Computed values

According to HSE06, KNaMg2As2 (space group P4mm) has a compression modulus of 30 GPa.